First-principles data

Crystal; Case; Method; Remark; Eb/n relative to isolated adatoms (positive = attractive) [eV]; Detachment energy of one atom to an isolated adatom [eV]; E_form per atom (vs. bulk metal) [eV]; Eb = (E_slab + n E_atom − E_cluster/slab)/n [eV]
W_2/SiO2(101) (α-cristobalite, 4.9 Si-H nm⁻²); lowest form found, unreacted with the surface; r2SCAN+rVV10; "this method missed its lab check; rests on an intact structure that is metastable against reacting with the surface"; 1.90; 3.79; 6.04; 2.32